Task: estimate the RPBE//rev-vdW-DF2 result for the hydrogen-transfer step HCOOH* + Me-amd* → HCOO* + HMe-amd* over Co(0001) (HMe-amd: N,N'-dimethylacetamidine, Me-amd: N,N'-dimethylacetamidinate).
Answer: activation energy relative to the separately adsorbed reactants 0.41 eV

Q: What does RPBE//rev-vdW-DF2 give for the reaction Mo(CH2CHCH2)Cp(CO)2* + O* → Mo(cyclo[CCHCHCHCH])(CH2CHCH2)(CO)2* + OH* on Mo(111)?
A: The activation energy relative to the separately adsorbed reactants is 0.67 eV.

Q: What does rev-vdW-DF2 give for the elementary step CH3C* + O* → CH2C* + OH* on Rh(100) (remark: this method missed its lab check)?
A: The activation energy relative to the separately adsorbed reactants is 1.30 eV.

Q: What does RPBE//rev-vdW-DF2 give for the reaction Al(CH3)3Cl* + ZrCpCl2* → Zr(CH3)CpCl2* + Al(CH3)2Cl* on Al-terminated D023-ZrAl3(110)?
A: The activation energy relative to the separately adsorbed reactants is 1.41 eV.

Task: estimate the rev-vdW-DF2 result for the reaction IrH(CO)4* + O* → IrH(CO)3* + CO2* on Ir(111) precovered with 7.4 O per nm² (1.61 nm² cell) (remark: this method missed its lab check on clean surfaces' barriers; an adsorbed state may be short-lived; the barrier may be too low, as DFT didn't follow the whole path; DFT didn't follow the whole path; an earlier saddle may be higher).
Answer: activation energy relative to the separately adsorbed reactants 0.67 eV

Task: estimate the rev-vdW-DF2 result for the reaction HfCp2Cl2* + SiCl3* → HfCp2Cl* + SiCl4* on Si-terminated HfSi(210) (axes b < c < a) (remark: this method missed its lab check; only an estimate, as no saddle converged; further bonds break past the saddle; the top lies below the separated reactants or products).
Answer: activation energy relative to the separately adsorbed reactants 1.41 eV

Task: estimate the optB88-vdW//rev-vdW-DF2 result for the surface reaction of adsorbed SiH4 with adsorbed F, giving adsorbed SiH3 and HF, on Si-terminated tetragonal MoSi2(112) carrying 9.7 pre-adsorbed F per nm² (lateral cell area: 1.24 nm²) (remark: the same calculation in rev-vdW-DF2 missed its lab check on clean surfaces' barriers; the surface itself rearranges; the layer rearranges into a higher form than its reference, and a lower one may exist; may include a further rebuilding of the surface).
Answer: activation energy relative to the separately adsorbed reactants 2.42 eV, reverse reaction barrier with respect to separately adsorbed products 1.43 eV and coverage-induced shift of the transition-state energy from its clean-surface value, both relative to the gas phase 1.04 eV

Task: estimate the RPBE//rev-vdW-DF2 result for the reaction Pt(CH3)3(Cp)* + H* → Pt(CH3)2(Cp)* + CH4* on Pt(111).
Answer: activation energy relative to the separately adsorbed reactants 1.31 eV

Q: What does r2SCAN+rVV10//rev-vdW-DF2 give for the reaction Cu(Me-amd)* + H* → Cu* + HMe-amd* on Al/Cu-terminated θ-CuAl2(101) (HMe-amd: N,N'-dimethylacetamidine, Me-amd: N,N'-dimethylacetamidinate) (remark: the same calculation in rev-vdW-DF2 missed its lab check)?
A: The activation energy relative to the separately adsorbed reactants is 1.47 eV.

Task: estimate the rev-vdW-DF2 result for the Langmuir–Hinshelwood step acac(a) + H2O2(a) → Hacac(a) + OOH(a) over Cu(111) (Hacac: acetylacetone (enol), acac: acetylacetonate) (remark: this method missed its lab check; a lower minimum lies just before the saddle; the top lies below the separated reactants or products).
Answer: activation energy relative to the separately adsorbed reactants -0.20 eV

Q: What does optB88-vdW//rev-vdW-DF2 give for the reaction TiI4* + H* → TiI3* + HI* on Al-terminated γ-TiAl(110) precovered with 8.8 H per nm² (lateral cell area: 1.37 nm²) (remark: the same calculation in rev-vdW-DF2 missed its lab check on clean surfaces' barriers; the barrier may be too high, as the path starts above the reactants' lowest state; the layer rearranges into a higher form than its reference, and a lower one may exist; the path's real top is probably higher; only an estimate, as no saddle converged)?
A: The activation energy relative to the separately adsorbed reactants is 2.52 eV.

Q: What does r2SCAN+rVV10//rev-vdW-DF2 give for the reaction Si3H8* + F* → SiH3SiH2SiH2* + HF* on Si-terminated C54-TiSi2(111) precovered with 13.2 F per nm² (lateral cell area: 1.36 nm²) (remark: the same calculation in rev-vdW-DF2 missed its lab check on clean surfaces' barriers; the surface itself rearranges; the layer rearranges into a lower form than its reference; it may split as it lands; the layer has a lower arrangement that the search missed; the barrier may be too high, as the path starts above the reactants' lowest state; the search may have missed a lower arrangement of the layer; may include a further rebuilding of the surface; the layer is metastable)?
A: The activation energy relative to the separately adsorbed reactants is 2.81 eV.